Computed values

formula  system  functional  remark  final-state (screening) contribution to the Ga 2p3/2 binding energy shift from the substrate line [eV]
GaN(0001) with 0.75 Cl per top-layer Ga atom  surface Ga atom (bonded to 3 N and Cl; 2.1 Å below the surface's top heavy atom; one of 12 alike)  r2SCAN ΔSCF on r2SCAN+rVV10 geometries  its lab check passed, but had no case like this; the slab has an unscreened polarization field  0.17